Computed values

With r2SCAN, we obtain for Bi replacing Si (BiSi) in 3C-silicon carbide (F-43m, cubic) (q = +1) a separation between the bismuth atom and each of its 4 nearest carbon atoms of 2.15 angstrom and a stretching force constant between bismuth and each of its 4 nearest carbon atoms of 12.9 eV/Å².